Calculations on oxygen interstitial close to the amorphous HfO₂/amorphous In₂O₃ interface (z = 2.5 Å into a-HfO₂ (z = 0 at interface 1), bonding neighbors: q = +2, 2 Hf + 1 O, and q = -2, 3 Hf) with r²SCAN (remark: one site in one model; a metastable level in HSE06; the defect moves or rebonds away from this site; the same calculation in HSE06 missed its lab check) yield a transition level above valence band of amorphous In2O3 (0/-1) of 0.80 eV. Calculations on the gas-phase abstraction Rh(C2H4)2(acac) + O → Rh(CH3C(O)CHC(CH2)O)(C2H4)2 + OH (acac: acetylacetonate) with ωB97M-V//ωB97X-D3(BJ) yield a Eckart tunneling factor at the highest transition state (100 °C) of 4.5, a Eckart tunneling factor at the highest transition state (200 °C) of 2.6, a Eckart tunneling factor at the highest transition state (300 °C) of 1.9 and a Eckart tunneling factor at the highest transition state (400 °C) of 1.6. Calculations on the gas-phase reaction Hf(CH3O)(MeCp)2(CH3) + cyclo[NHSiH2NHSiH2] → Hf(NHSiH2NHSiH2(cyclo[C(CH3)CHCHCHCH]))(CH3O)(MeCp)(CH3) (second reactant: a molecular model of a silazane ring of two Si; surface modeled: silicon nitride) with ωB97M-V//ωB97X-D3(BJ) (remark: not checked against measurements; another of the model's groups binds in the highest saddle, which may lie too low; a structure keeps a stray imaginary mode; part of the path wasn't followed, so the barrier may be higher) yield an activation enthalpy at 298 K (from separated reactants, singlet path) of 88.9 kJ/mol. With DD-PBE0 on HSE06 geometries, we obtain for N on O's site next to Zr on Al's site in alpha-Al2O3 (R-3c) (charge +1, spin 1/2, about C1 symmetry) a net spin on all the Al atoms of 0.01 electrons, a net spin on all the N atoms of 0.83 electrons, a net spin on all the O atoms of 0.14 electrons and a net spin on all the Zr atoms of 0.02 electrons. Calculations on the reaction Mo(CH2CHCH2)Cp(CO)2* → Mo(CH2CCH2)Cp(CO)2* + H* on Mo(321) precovered with 6.6 CO per nm² (1.67 nm² cell) with rev-vdW-DF2 (remark: the barrier may be far too high, as the path may not begin at the reactant's lowest pose) yield a C-H distance in the transition state (breaking bond) of 1.52 Å, a magnitude of the transition state's imaginary frequency (rigid slab) of 627 cm-1, a net Bader charge on the adsorbate in the transition state of -2.41 e and a zero-point correction to the forward barrier of -0.01 eV. Calculations on thermal ALD of ZrAl3 on Al-terminated D023-ZrAl3(110) from Zr(N(CH3)2)3Cp, then Al(N(CH3)2)3, then H2 (doses: 10 Pa for 2 s then 100 Pa for 10 s then 100 Pa for 10 s, with 5 s purges) with a mean-field microkinetic model on r²SCAN+rVV10//rev-vdW-DF2 (worse than guessing on published processes) (remark: this model missed its lab check; the model has no sink for the precursor's carbon, so any that stays limits growth; saturation is unsure, as dense layers rebuild the surface; no growth of ZrAl3, with solid AlN favoured; that may be false, as this functional puts deposition too far uphill) yield a net Al growth per cycle (100 °C) of 0.00 atoms/nm², a net Zr growth per cycle (100 °C) of 0.00 atoms/nm², a net Al growth per cycle (200 °C) of 0.00 atoms/nm², a net Zr growth per cycle (200 °C) of 0.00 atoms/nm², a net Al growth per cycle (300 °C) of 0.52 atoms/nm² and a net Zr growth per cycle (300 °C) of 0.00 atoms/nm². With r²SCAN, we obtain for Si_P at the P core of the Lomer edge dislocation in cubic indium monophosphide (F4̄3m, no. 216) (Burgers vector 1/2⟨110⟩, line along ⟨110⟩, glide plane (001), core structure: 5/7 ring, one defect per 16.7 Å of line) (remark: the crystal between the cell's cores is strongly sheared) a distance from Si to its nearest atom (at the core, charge -1) of 2.29 Å, a Löwdin charge of Si (at the core, charge -1) of -0.11 e, a distance of its best site from the core's centre (charge -1) of 1.1 Å and an excess Voronoi volume of its best site in the clean core (charge -1) of -3.0 %. Calculations on an F atom (in C4HF6; bonded to C, and to Hf of the surface) of reacted hexafluorobutadiene (turned into C4HF6 (with H from the slab, on Hf and O)) on hydroxylated monoclinic HfO2(001), with 7.6 bridging OH per nm² (coverage 0.95 per nm²) with r²SCAN+rVV10 (remark: other products may be lower) yield a bond length F-C of 1.45 Å, a bond length F-Hf (to the surface) of 2.45 Å and a height above the adsorbate-free surface's top heavy atom of 1.0 Å.